Within PBE0, Ba4CaTe5 (space group I4/mmm) (+1.6% biaxial strain in the (110) plane) (remark: without LO-TO splitting) is found to have a highest Γ-point phonon frequency of 155 cm-1.